Simulation summary

gaseous Ti(O)H, name: hydridooxotitanium by binary-encounter-Bethe (BEB) theory on G0W0 levels//ωB97X-D3(BJ) (remark: not checked against measurements) -> electron-impact ionization rate coefficient (Maxwellian electrons, kT = 2 eV) 3.5e-16 m³/s, electron-impact ionization rate coefficient (Maxwellian electrons, kT = 3 eV) 2.4e-15 m³/s, electron-impact ionization rate coefficient (Maxwellian electrons, kT = 5 eV) 1.3e-14 m³/s, electron-impact ionization rate coefficient (Maxwellian electrons, kT = 10 eV) 5.5e-14 m³/s
gaseous Si(OMe)3(OEt), name: ethoxytrimethoxysilane by binary-encounter-Bethe (BEB) theory on G0W0 levels//ωB97X-D3(BJ) (remark: not checked against measurements) -> electron-impact ionization rate coefficient (Maxwellian electrons, kT = 2 eV) 3.3e-16 m³/s, electron-impact ionization rate coefficient (Maxwellian electrons, kT = 3 eV) 3.3e-15 m³/s, electron-impact ionization rate coefficient (Maxwellian electrons, kT = 5 eV) 2.5e-14 m³/s, electron-impact ionization rate coefficient (Maxwellian electrons, kT = 10 eV) 1.5e-13 m³/s
gaseous AlH2(OH2), name: aquadihydridoaluminium by binary-encounter-Bethe (BEB) theory on G0W0 levels//ωB97X-D3(BJ) (remark: not checked against measurements) -> electron-impact ionization rate coefficient (Maxwellian electrons, kT = 2 eV) 9.8e-16 m³/s, electron-impact ionization rate coefficient (Maxwellian electrons, kT = 3 eV) 4.6e-15 m³/s, electron-impact ionization rate coefficient (Maxwellian electrons, kT = 5 eV) 1.9e-14 m³/s, electron-impact ionization rate coefficient (Maxwellian electrons, kT = 10 eV) 7.1e-14 m³/s
gaseous GeH2(iBu), name: dihydrido(isobutyl)germanium by binary-encounter-Bethe (BEB) theory on G0W0 levels//ωB97X-D3(BJ) (remark: not checked against measurements) -> electron-impact ionization rate coefficient (Maxwellian electrons, kT = 2 eV) 5.7e-16 m³/s, electron-impact ionization rate coefficient (Maxwellian electrons, kT = 3 eV) 4.1e-15 m³/s, electron-impact ionization rate coefficient (Maxwellian electrons, kT = 5 eV) 2.5e-14 m³/s, electron-impact ionization rate coefficient (Maxwellian electrons, kT = 10 eV) 1.2e-13 m³/s
gaseous Hf(NMe2)3(OSiH3), name: tris(dimethylamido)(siloxo)hafnium by binary-encounter-Bethe (BEB) theory on G0W0 levels//ωB97X-D3(BJ) (remark: not checked against measurements) -> electron-impact ionization rate coefficient (Maxwellian electrons, kT = 2 eV) 1.3e-15 m³/s, electron-impact ionization rate coefficient (Maxwellian electrons, kT = 3 eV) 9e-15 m³/s, electron-impact ionization rate coefficient (Maxwellian electrons, kT = 5 eV) 5.3e-14 m³/s, electron-impact ionization rate coefficient (Maxwellian electrons, kT = 10 eV) 2.6e-13 m³/s
gaseous Ru(EtCp)Et(CO)2, name: dicarbonyl(ethyl)(ethylcyclopentadienyl)ruthenium by binary-encounter-Bethe (BEB) theory on G0W0 levels//ωB97X-D3(BJ) (remark: not checked against measurements) -> electron-impact ionization rate coefficient (Maxwellian electrons, kT = 2 eV) 1.3e-15 m³/s, electron-impact ionization rate coefficient (Maxwellian electrons, kT = 3 eV) 8.9e-15 m³/s, electron-impact ionization rate coefficient (Maxwellian electrons, kT = 5 eV) 5.2e-14 m³/s, electron-impact ionization rate coefficient (Maxwellian electrons, kT = 10 eV) 2.6e-13 m³/s
gaseous Cu(Me-amd)2, name: bis(N,N'-dimethylacetamidinato)copper by binary-encounter-Bethe (BEB) theory on G0W0 levels//ωB97X-D3(BJ) (remark: not checked against measurements) -> electron-impact ionization rate coefficient (Maxwellian electrons, kT = 2 eV) 1.6e-15 m³/s, electron-impact ionization rate coefficient (Maxwellian electrons, kT = 3 eV) 9.6e-15 m³/s, electron-impact ionization rate coefficient (Maxwellian electrons, kT = 5 eV) 5.2e-14 m³/s, electron-impact ionization rate coefficient (Maxwellian electrons, kT = 10 eV) 2.5e-13 m³/s
gaseous RhH, name: rhodium monohydride by binary-encounter-Bethe (BEB) theory on G0W0 levels//ωB97X-D3(BJ) (remark: not checked against measurements) -> electron-impact ionization rate coefficient (Maxwellian electrons, kT = 2 eV) 5.9e-16 m³/s, electron-impact ionization rate coefficient (Maxwellian electrons, kT = 3 eV) 3.6e-15 m³/s, electron-impact ionization rate coefficient (Maxwellian electrons, kT = 5 eV) 1.8e-14 m³/s, electron-impact ionization rate coefficient (Maxwellian electrons, kT = 10 eV) 7.1e-14 m³/s
gaseous CaH, name: calcium monohydride by binary-encounter-Bethe (BEB) theory on G0W0 levels//ωB97X-D3(BJ) (remark: not checked against measurements) -> electron-impact ionization rate coefficient (Maxwellian electrons, kT = 2 eV) 2.9e-15 m³/s, electron-impact ionization rate coefficient (Maxwellian electrons, kT = 3 eV) 1.1e-14 m³/s, electron-impact ionization rate coefficient (Maxwellian electrons, kT = 5 eV) 3.4e-14 m³/s, electron-impact ionization rate coefficient (Maxwellian electrons, kT = 10 eV) 9.2e-14 m³/s
gaseous Co(SiH3)(CO)2, name: dicarbonyl(silyl)cobalt by binary-encounter-Bethe (BEB) theory on Hartree-Fock orbitals with an ωB97M-V threshold (remark: not checked against measurements; its ionization threshold is unsure; a ground state's spin is unsure) -> electron-impact ionization rate coefficient (Maxwellian electrons, kT = 2 eV) 5.5e-16 m³/s, electron-impact ionization rate coefficient (Maxwellian electrons, kT = 3 eV) 3.5e-15 m³/s, electron-impact ionization rate coefficient (Maxwellian electrons, kT = 5 eV) 1.9e-14 m³/s
gaseous OsOCl4, name: tetrachlorooxoosmium by binary-encounter-Bethe (BEB) theory on G0W0 levels//ωB97X-D3(BJ) (remark: not checked against measurements) -> electron-impact ionization rate coefficient (Maxwellian electrons, kT = 2 eV) 3.6e-16 m³/s, electron-impact ionization rate coefficient (Maxwellian electrons, kT = 3 eV) 3.5e-15 m³/s, electron-impact ionization rate coefficient (Maxwellian electrons, kT = 5 eV) 2.5e-14 m³/s, electron-impact ionization rate coefficient (Maxwellian electrons, kT = 10 eV) 1.4e-13 m³/s
gaseous FeCl2(CO)3, name: tricarbonyldichloroiron by binary-encounter-Bethe (BEB) theory on Hartree-Fock orbitals with an ωB97M-V threshold (remark: not checked against measurements; a ground state's spin is unsure) -> electron-impact ionization rate coefficient (Maxwellian electrons, kT = 2 eV) 2.5e-16 m³/s, electron-impact ionization rate coefficient (Maxwellian electrons, kT = 3 eV) 2.4e-15 m³/s
gaseous SiEt(NMe2)3, name: tris(dimethylamino)(ethyl)silane by binary-encounter-Bethe (BEB) theory on G0W0 levels//ωB97X-D3(BJ) (remark: not checked against measurements) -> electron-impact ionization rate coefficient (Maxwellian electrons, kT = 2 eV) 1.2e-15 m³/s, electron-impact ionization rate coefficient (Maxwellian electrons, kT = 3 eV) 8.3e-15 m³/s, electron-impact ionization rate coefficient (Maxwellian electrons, kT = 5 eV) 5e-14 m³/s, electron-impact ionization rate coefficient (Maxwellian electrons, kT = 10 eV) 2.5e-13 m³/s
gaseous GeH2I2, name: diiodogermane by binary-encounter-Bethe (BEB) theory on G0W0 levels//ωB97X-D3(BJ) (remark: not checked against measurements) -> electron-impact ionization rate coefficient (Maxwellian electrons, kT = 2 eV) 7.7e-16 m³/s, electron-impact ionization rate coefficient (Maxwellian electrons, kT = 3 eV) 5.7e-15 m³/s, electron-impact ionization rate coefficient (Maxwellian electrons, kT = 5 eV) 3.2e-14 m³/s, electron-impact ionization rate coefficient (Maxwellian electrons, kT = 10 eV) 1.4e-13 m³/s
gaseous SbH2Ph, name: dihydrido(phenyl)antimony by binary-encounter-Bethe (BEB) theory on G0W0 levels//ωB97X-D3(BJ) (remark: not checked against measurements) -> electron-impact ionization rate coefficient (Maxwellian electrons, kT = 2 eV) 8.2e-16 m³/s, electron-impact ionization rate coefficient (Maxwellian electrons, kT = 3 eV) 5.8e-15 m³/s, electron-impact ionization rate coefficient (Maxwellian electrons, kT = 5 eV) 3.3e-14 m³/s, electron-impact ionization rate coefficient (Maxwellian electrons, kT = 10 eV) 1.6e-13 m³/s
gaseous CoS, name: cobalt monosulfide by binary-encounter-Bethe (BEB) theory on G0W0 levels//ωB97X-D3(BJ) (remark: not checked against measurements) -> electron-impact ionization rate coefficient (Maxwellian electrons, kT = 2 eV) 5.5e-16 m³/s, electron-impact ionization rate coefficient (Maxwellian electrons, kT = 3 eV) 3.4e-15 m³/s, electron-impact ionization rate coefficient (Maxwellian electrons, kT = 5 eV) 1.7e-14 m³/s, electron-impact ionization rate coefficient (Maxwellian electrons, kT = 10 eV) 7e-14 m³/s
gaseous HfF(OH)3, name: fluorotrihydroxohafnium by binary-encounter-Bethe (BEB) theory on G0W0 levels//ωB97X-D3(BJ) (remark: not checked against measurements) -> electron-impact ionization rate coefficient (Maxwellian electrons, kT = 2 eV) 1.3e-16 m³/s, electron-impact ionization rate coefficient (Maxwellian electrons, kT = 3 eV) 1.4e-15 m³/s, electron-impact ionization rate coefficient (Maxwellian electrons, kT = 5 eV) 1.1e-14 m³/s, electron-impact ionization rate coefficient (Maxwellian electrons, kT = 10 eV) 6.6e-14 m³/s
gaseous Mo(PF3), name: (trifluorophosphine)molybdenum by binary-encounter-Bethe (BEB) theory on G0W0 levels//ωB97X-D3(BJ) (remark: not checked against measurements; a ground state's spin is unsure) -> electron-impact ionization rate coefficient (Maxwellian electrons, kT = 2 eV) 1.6e-15 m³/s, electron-impact ionization rate coefficient (Maxwellian electrons, kT = 3 eV) 7.5e-15 m³/s, electron-impact ionization rate coefficient (Maxwellian electrons, kT = 5 eV) 3.1e-14 m³/s, electron-impact ionization rate coefficient (Maxwellian electrons, kT = 10 eV) 1.2e-13 m³/s
gaseous SiH2(OSiMe3), name: dihydrido(trimethylsiloxo)silicon by binary-encounter-Bethe (BEB) theory on G0W0 levels//ωB97X-D3(BJ) (remark: not checked against measurements) -> electron-impact ionization rate coefficient (Maxwellian electrons, kT = 2 eV) 5e-16 m³/s, electron-impact ionization rate coefficient (Maxwellian electrons, kT = 3 eV) 3.8e-15 m³/s, electron-impact ionization rate coefficient (Maxwellian electrons, kT = 5 eV) 2.5e-14 m³/s, electron-impact ionization rate coefficient (Maxwellian electrons, kT = 10 eV) 1.3e-13 m³/s
gaseous Co(C2Me2)(CO)2(NO), name: (2-butyne)dicarbonyl(nitrosyl)cobalt by binary-encounter-Bethe (BEB) theory on Hartree-Fock orbitals with an ωB97M-V threshold (remark: not checked against measurements; its ionization threshold is unsure; spin-contaminated) -> electron-impact ionization rate coefficient (Maxwellian electrons, kT = 2 eV) 6.2e-16 m³/s, electron-impact ionization rate coefficient (Maxwellian electrons, kT = 3 eV) 3.7e-15 m³/s, electron-impact ionization rate coefficient (Maxwellian electrons, kT = 5 eV) 2.1e-14 m³/s, electron-impact ionization rate coefficient (Maxwellian electrons, kT = 10 eV) 1.1e-13 m³/s
gaseous CFBrI, name: bromofluoroiodomethyl radical by binary-encounter-Bethe (BEB) theory on G0W0 levels//ωB97X-D3(BJ) (remark: not checked against measurements) -> electron-impact ionization rate coefficient (Maxwellian electrons, kT = 2 eV) 4.4e-16 m³/s, electron-impact ionization rate coefficient (Maxwellian electrons, kT = 3 eV) 3.3e-15 m³/s, electron-impact ionization rate coefficient (Maxwellian electrons, kT = 5 eV) 2e-14 m³/s, electron-impact ionization rate coefficient (Maxwellian electrons, kT = 10 eV) 9.4e-14 m³/s
gaseous AlH(NMe3), name: hydrido(trimethylamine)aluminium by binary-encounter-Bethe (BEB) theory on G0W0 levels//ωB97X-D3(BJ) (remark: not checked against measurements) -> electron-impact ionization rate coefficient (Maxwellian electrons, kT = 2 eV) 2.2e-15 m³/s, electron-impact ionization rate coefficient (Maxwellian electrons, kT = 3 eV) 9.7e-15 m³/s, electron-impact ionization rate coefficient (Maxwellian electrons, kT = 5 eV) 3.9e-14 m³/s, electron-impact ionization rate coefficient (Maxwellian electrons, kT = 10 eV) 1.5e-13 m³/s
gaseous WO2(OiPr)2, name: diisopropoxodioxotungsten by binary-encounter-Bethe (BEB) theory on G0W0 levels//ωB97X-D3(BJ) (remark: not checked against measurements) -> electron-impact ionization rate coefficient (Maxwellian electrons, kT = 2 eV) 3.7e-16 m³/s, electron-impact ionization rate coefficient (Maxwellian electrons, kT = 3 eV) 3.8e-15 m³/s, electron-impact ionization rate coefficient (Maxwellian electrons, kT = 5 eV) 2.9e-14 m³/s, electron-impact ionization rate coefficient (Maxwellian electrons, kT = 10 eV) 1.7e-13 m³/s
gaseous ZnF(OH), name: fluoro(hydroxo)zinc by binary-encounter-Bethe (BEB) theory on G0W0 levels//ωB97X-D3(BJ) (remark: not checked against measurements) -> electron-impact ionization rate coefficient (Maxwellian electrons, kT = 2 eV) 5e-17 m³/s, electron-impact ionization rate coefficient (Maxwellian electrons, kT = 3 eV) 5.7e-16 m³/s, electron-impact ionization rate coefficient (Maxwellian electrons, kT = 5 eV) 4.8e-15 m³/s, electron-impact ionization rate coefficient (Maxwellian electrons, kT = 10 eV) 3.1e-14 m³/s